{"compound": "Al4GaIn2P7", "space_group": "Imm2, #44", "system": "thallium atom occupying an indium lattice site, substituted fraction x = 1/4", "method": "vdW-DF3-opt1", "remark": "doubtful: it includes the strain energy of another functional's geometry", "substitution energy [eV]": 0.97}
{"compound": "Au3CuIn2", "space_group": "P4mm", "system": "Ga substituting for In (next to 6 Au and 4 Cu), 1 in 8", "method": "PBEsol", "substitution energy [eV]": -0.06}
{"compound": "Sr2IrAuC", "space_group": "P4/mmm", "system": "Ca substituting for Sr, 1 in 12", "method": "r2SCAN", "substitution energy [eV]": -0.05}
{"compound": "Rh2NbTa5", "space_group": "P-4m2, #115", "system": "tungsten atom occupying a niobium lattice site, substituted fraction x = 1/4", "method": "HSE06", "substitution energy [eV]": 0.67}